First-principles data

InTi$_4$N$_2$S in P$\bar{6}$m2 by r2SCAN meta-GGA => resistivity ρ at 300 K 33.0 μΩ cm
cubic Laves phase PuIr$_2$ by GGA-PBEsol => resistivity ρ at 300 K 140.0 μΩ cm
full-Heusler Co$_2$MnSn by GGA-PBEsol => resistivity ρ at 300 K 8.1 μΩ cm
Y$_2$Ga$_2$Te in R$\bar{3}$m by PBEsol with spin–orbit coupling => resistivity ρ at 300 K 30.0 μΩ cm
Fe$_7$Co in Immm by GGA-PBEsol => resistivity ρ at 300 K 8.3 μΩ cm
YbZn2Sb2 in P-3m1 by r2SCAN meta-GGA => resistivity ρ at 300 K 63.0 μΩ cm
CuCr$_2$Te$_4$ in Fd$\bar{3}$m by GGA-PBEsol => resistivity ρ at 300 K 59.0 μΩ cm
YPd$_2$Al in P6$_3$/mmc by r2SCAN meta-GGA => resistivity ρ at 300 K 17.0 μΩ cm
SrHgSn in P6$_3$mc by PBEsol with spin–orbit coupling => resistivity ρ at 300 K 74.0 μΩ cm
Sc$_3$PtZn$_2$ in P$\bar{3}$m1 by r2SCAN meta-GGA => resistivity ρ at 300 K 41.0 μΩ cm
GdScGe in I4/mmm by GGA-PBEsol => resistivity ρ at 300 K 75.0 μΩ cm
SrPd$_5$ in P6/mmm by r2SCAN meta-GGA => resistivity ρ at 300 K 21.0 μΩ cm
MoB$_3$ in R$\bar{3}$m by r2SCAN meta-GGA => resistivity ρ at 300 K 19.0 μΩ cm
La4Pd12Cu in Im-3m by r2SCAN meta-GGA => resistivity ρ at 300 K 10.0 μΩ cm
Mo$_2$C in R$\bar{3}$m by r2SCAN meta-GGA => resistivity ρ at 300 K 14.0 μΩ cm; vs experiment: Mo2C (phase not stated): resistivity = 71 μΩ cm
SrIrGa6 in P4/mmm by r2SCAN meta-GGA => resistivity ρ at 300 K 23.0 μΩ cm